Calculated properties

According to PBEsol, Ba4SbICl4 [Cm, monoclinic] has a bulk elastic modulus of 26 GPa.

At the PBEsol level, MgNbIrNi [F-43m] shows a bulk elastic modulus of 192 GPa.

At the MACE-MPA-0 (machine-learned potential) level, Sn4S7O [P1, triclinic] shows a bulk elastic modulus of 12 GPa.

According to MACE-MPA-0 (machine-learned potential), CuNiSr2 [Amm2, orthorhombic] has a bulk elastic modulus of 27 GPa.

At the PBEsol level, Rh3IrFe [Cm, monoclinic] (remark: not the ground state) shows a bulk elastic modulus of 274 GPa.

At the PBEsol level, Ru3OsSe8 [R-3, rhombohedral] shows a bulk elastic modulus of 165 GPa.

According to PET-OMAD-S (machine-learned potential), Mg5CaSb4 [P-3m1, trigonal] has a bulk elastic modulus of 42 GPa.

At the SevenNet-0 (machine-learned potential) level, SrCuAsF [P4/nmm] shows a bulk elastic modulus of 56 GPa.

According to PET-MAD-S 1.6 (machine-learned potential), Al3Li2Sr [P6/mmm, hexagonal] has a bulk elastic modulus of 40 GPa.

According to PET-MAD-S 1.6 (machine-learned potential), ScSrBa2 [Pmmm, orthorhombic] has a bulk elastic modulus of 13 GPa.

According to PBEsol, MgSrS2O8 [R-3, rhombohedral] has a bulk elastic modulus of 60 GPa.

At the PBEsol level, HgCs2SiSe4 [I-42m, tetragonal] shows a bulk elastic modulus of 22 GPa.